First-principles data

Crystal & Space group & Functional & Result \\
\hline
C$_{11}$H$_9$N$_5$O & P2$_1$ & r2SCAN+rVV10 shifted to the HSE06 gap & long-wavelength limit of the optical refractive index n$_∞$ 1.81; high-frequency dielectric constant 3.28; n(589 nm) 1.86; birefringence Δn at long wavelengths 0.209; double refraction for 589 nm light 0.224; Abbe number (ν$_d$) 22 \\
NiFe(PO$_4$)$_2$ & R3 & r2SCAN+U shifted to the HSE06 gap & long-wavelength limit of the optical refractive index n$_∞$ 2.23; high-frequency dielectric constant 4.99; n(589 nm) 1.43; birefringence Δn at long wavelengths 0.020; double refraction for 589 nm light 0.281; direct absorption onset at α = 1 μm⁻¹ 1.24 eV \\
TlY(SeO$_4$)$_2$ & P$\bar{3}$m1 & r2SCAN shifted to the HSE06 gap & long-wavelength limit of the optical refractive index n$_∞$ 1.70; high-frequency dielectric constant 2.87; n(589 nm) 1.72; birefringence Δn at long wavelengths 0.030; double refraction for 589 nm light 0.031; Abbe number (ν$_d$) 43 \\
TlPF6 & R-3 & r2SCAN shifted to the HSE06 gap+SOC & long-wavelength limit of the optical refractive index n$_∞$ 1.55; high-frequency dielectric constant 2.39; n(589 nm) 1.56; birefringence Δn at long wavelengths 0.014; double refraction for 589 nm light 0.015; Abbe number (ν$_d$) 53 \\